DFT results

Calculations on ordered YSc2Al0.5In1.5N5 (C2) with DFT-LDA yield a hole effective mass (harmonic mean over directions) of 0.597 m_e.
With r2SCAN+SOC, we obtain for a TaSn2(101) slab (I4/mcm) (6.5 Å film) (remark: doubtful: the cells may differ in a second way, such as a distortion that only some of them made, so their differences needn't come from the stated change) a D(E) averaged from about 0.2 eV below to about 0.2 eV above E_F of 0.623 states/eV per atom.
Calculations on B replacing C (BC) in MgSc2CSb (P2/m) (1 in 6) with HSE (remark: doubtful: it includes the strain energy of another functional's geometry) yield a substitution energy of 0.58 eV.
With HSE, we obtain for a neutral Sc vacancy (site 1 of 2) in Sc2TaNbO8 (C2) (24-atom cell) an average outward breathing displacement of the defect's nearest neighbours of 0.169 Å and a maximum host-atom displacement Δr_max of 0.462 Å.
With DFT-LDA, we obtain for P replacing Te (PTe) in Hf6FeTe2 (P31m) (1 in 6) (remark: doubtful: it includes the strain energy of another functional's geometry) a substitution energy of -1.54 eV.
Calculations on F replacing O (FO) in La6Sn2NO (Fm-3m) (1 in 4) with HSE (remark: doubtful) yield a substitution energy of 0.80 eV.
With r²SCAN, we obtain for a neutral Pd vacancy (VPd) (4-fold site) in Sr2PtPd3Si4 (C222) (30-atom cell, from the pure elements) a defect formation enthalpy ΔH_f of 1.83 eV.
With HSE, we obtain for Ga3AlPAs3 (Pmm2) a computed widest gap in the density of states around E_F of 1.887 eV and a computed E_LUMO − E_HOMO of 1.887 eV.
With PBEsol+DMFT, we obtain for the (110) surface of Sr2Ni3 (Cmce) (4.5 Å film) a highest long-lived on-site d-electron moment in the paramagnetic (PM) phase of 0.562 μ_B, a largest equal-time local magnetic moment of any d shell of 1.017 μ_B and a quasiparticle mass enhancement of 2.451.
With PBEsol+SOC, we obtain for the (100) surface of MnCo3 (I4/mmm) (3.5 Å film) an E_surf of 2.87 J/m^2.
With r2SCAN+rVV10, we obtain for a CoPS(001) slab (P2_1/c) (13.3 Å film) an ionization energy of 5.21 eV.
With MVS, we obtain for P replacing Te (PTe) in PtTe (R-3m) (1 in 26) a D(E) averaged from about 0.4 eV below to about 0.4 eV above E_F of 0.412 states/eV per atom.
Calculations on a 2D sheet of PbZnTe2 (P3m1) (2 layers) with GGA-PBEsol yield a hole effective mass (harmonic mean over directions) of 0.791 m_e.
Calculations on Ba2UMnO6 (Fm-3m) with GGA-PBEsol (remark: doubtful: the cell is unstable against strain in DFT) yield a stiffness matrix element C11 of -128.8 GPa, a stiffness matrix element C12 of 204.5 GPa and a stiffness matrix element C44 of 55.95 GPa.
With optPBE-vdW, we obtain for the neutral La self-interstitial (La_{i}) in La5CSe4 (I4) (40-atom cell, from the pure elements) (remark: doubtful: it includes the strain energy of another functional's geometry) a defect formation enthalpy ΔH_f of 3.24 eV.
With TASK, we obtain for a neutral P vacancy (VP) (site 3 of 5) in In5GaP5As (Pmm2) (24-atom cell) a computed widest gap in the density of states around E_F of 0.403 eV and a computed E_LUMO − E_HOMO of 0.000 eV.
With GGA-PBEsol, we obtain for Fe2CoSn3 (Cmmm) a mean atomic volume of 16.8 Å3/atom.
Calculations on the (11-20) surface of CoNiCu3 (R3m) (6.2 Å film) with HISS yield a work function Φ of 4.24 eV.
Calculations on an YTlSeTe(11-20) slab (P-6m2) (4.2 Å film) with mBEEF yield a conduction band minimum below the vacuum level of 3.17 eV.
Calculations on CaGeO3 wollastonite with HSE yield a computed widest gap in the density of states around E_F of 5.433 eV and a computed E_LUMO − E_HOMO of 5.433 eV.
Calculations on the neutral Mg self-interstitial (Mg_{i}) in MgAu8Al2 (P-1) (33-atom cell, from the pure elements) with r2SCAN-L (remark: doubtful: it includes the strain energy of another functional's geometry) yield a defect formation enthalpy ΔH_f of -0.02 eV.
Calculations on a V3Ru4Zn(11-20) slab (R-3m) (6.3 Å film) with GGA-PBEsol yield an E_surf of 2.77 J/m^2.
With MS0, we obtain for a neutral Ag-on-In antisite (10-fold site) in SrAg4In8 (C2/m) (26-atom cell, from the pure elements) (remark: doubtful: it includes the strain energy of another functional's geometry) a defect formation enthalpy ΔH_f of -0.27 eV.
With DFT-LDA, we obtain for a (100) surface slab of SrB2C2 (about 8 Å thick ({110} on the underlying tetragonal axes)) a conduction band minimum below the vacuum level of 3.84 eV.